crystal  symmetry  case  theory  remark  result
TiSnS2Se2  P3m1  -  LAK  doubtful: it includes the strain energy of another functional's geometry  formation energy from the elements -0.84 eV atom⁻¹
WMo2ReS8  Pmm2  +2.4% uniaxial strain along [010]  rev-vdW-DF2  -  mean density of states in a window of roughly ±0.4 eV centred on EF 0.235 states/eV per atom; strain energy per atom 1.102 meV/atom; tension-positive uniaxial stress 0.984 GPa
Mn2P2S3Se3  #146  biaxially strained by +3% in the (0001) plane, cell otherwise fixed  vdW-DF-cx  -  net magnetization 0.00 Bohr magnetons per atom
In2GaSb3  P3m1  -  PET-OMAD-S (machine-learned potential)  -  formation energy from the elements -0.07 eV atom⁻¹
LiCrS2  #12  -  DFT (PBEsol)  -  shortest S–neighbor distance in the first coordination shell 2.377 Å; longest center-to-vertex distance in the S coordination polyhedron 2.566 Å
Mo2S3Te  P3m1  +1% uniaxial strain along [11-20], other dimensions held  hybrid DFT (HSE06)  -  computed band gap 0.47 eV
CoZnO3  #148  under uniaxial strain of +0.5% in the [0001] direction  DFT (PBEsol)  -  a-axis lattice constant 4.878 Å; cell length c 13.58 Å; mass per unit volume 6.135 g/cm³; average nearest-neighbor distance 1.878 Å; shortest O–neighbor distance in the first coordination shell 1.855 Å; longest center-to-vertex distance in the O coordination polyhedron 1.968 Å
GeHfO3  #38  -  DFT-LDA  -  computed smallest direct gap 2.980 eV
Na2Mg2CS  P4mm  +1.5% biaxial strain in the (001) plane, other dimensions held  DFT (PBEsol)  -  mh* (harmonic average over directions) 0.847 m₀; strain energy per atom 2.576 meV/atom; average in-plane stress (σxx + σyy)/2 (tensile > 0) 1.522 GPa
monoclinic barium bismuthate  #12  biaxial ε∥ = +2.4%, (010) plane  DFT (r2SCAN)  -  computed smallest direct gap 1.094 eV
TiRu3O8  #71  -  DFT (r2SCAN)  -  mean density of states in a window of roughly ±0.4 eV centred on EF 0.627 states/eV per atom
IrAgCd4Al2  #160  -  DFT (PBEsol)  -  V/N 19.3 Å³ per atom
NiAg2In  #156  at p = 8 GPa  DFT-LDA  -  mean density of states in a window of roughly ±0.2 eV centred on EF 0.501 states/eV per atom; mean carrier speed at the Fermi energy 5.699 10⁵ m/s
GaSb3As4  R3m  -  DFT (PBEsol)  -  formation energy from the elements 0.11 eV atom⁻¹
Tl2Ga2Se3Te  P3m1  -  DFT-LDA  doubtful: it includes the strain energy of another functional's geometry  formation energy from the elements -0.27 eV atom⁻¹
MgH2SO5  C2/c  -  PW91  -  computed band gap 5.82 eV
LiAlTi2O6  #123  -  DFT (PBE)  -  mass per unit volume 3.369 g/cm³; average nearest-neighbor distance 2.039 Å; a-axis lattice constant 3.844 Å; cell length c 7.527 Å; ⟨d⟩ from the Li site to its 20 NNs 3.051 Å
Al2PAs  #160  biaxial ε∥ = +0.5%, (0001) plane  DFT (PBEsol)  -  strain perpendicular to the (0001) plane -0.273 %
TiPtAl2  #225  -  EAM (force field)  -  V/N 16.6 Å³ per atom
CdMgSSe  #156  under uniaxial strain of +1.5% in the [1-100] direction  DFT (PBE)  -  mh* (harmonic average over directions) 0.408 m₀; strain energy per atom 0.799 meV/atom; tension-positive uniaxial stress 0.715 GPa
Li2CaCoF7  #46  -  PBE+U  -  net magnetization 0.00 Bohr magnetons per atom
Cd4InGaO6  #10  -  MACE-MPA-0 (machine-learned potential)  without LO-TO splitting  highest-frequency Γ mode without LO–TO splitting 420 cm⁻¹
α-tantalum hemicarbide  #164  biaxial ε∥ = +2%, (0001) plane  DFT (PBEsol)  -  mean density of states in a window of roughly ±0.2 eV centred on EF 0.252 states/eV per atom; mean carrier speed at the Fermi energy 3.965 10⁵ m/s; strain energy per atom 18.19 meV/atom; average in-plane stress (σxx + σyy)/2 (tensile > 0) 10.69 GPa
K2MnFeF6  #11  -  DFT (r2SCAN)  -  net magnetization 0.00 Bohr magnetons per atom